Calculations on the reaction HfCl4 → HfCl3* + Cl* (dissociative adsorption) on clean (100) surface of TiN (surface cell area 1.16 nm²) with r2SCAN+rVV10 (remark: not checked against measurements; its electronic state is in doubt) yield a product energy referenced to the separated reactants of -2.15 eV. With DFT-LDA, we obtain for Y-doped wurtzite AlN (8.33% of cations replaced), dopants in full columns along [0001] (monodomain state, Al44Y4N48 cell at its equilibrium lattice parameters) (remark: not checked against measurements) an elastic stiffness constant C11 of 352 GPa, an elastic stiffness constant C12 of 146 GPa, an elastic stiffness constant C13 of 115 GPa, an elastic stiffness constant C33 of 341 GPa and an elastic stiffness constant C44 of 103 GPa.